Simulation summary

RPBE on rescaled PBEsol geometries gives a kink in the step along [1-10] on the (110) surface of Cu (Fm-3m) (from the unreconstructed (15 17 -3) vicinal surface, kink spacing 7.6 Å, terrace width 9.5 Å) (remark: the same calculation in r2SCAN+rVV10 missed its lab check; not converged with the slab's thickness or the k-mesh) an average thermal kink spacing estimated at 25 °C for non-interacting kinks of 33 nm.